r2SCAN+D3(BJ) gives Cl<sub>6</sub>La<sub>5</sub>Y [Cm] (remark: doubtful: the reference from which the result counts may be unsound) an energy relative to the composition-weighted average of YCl and LaCl in their R-3m forms of -21.34 meV/atom.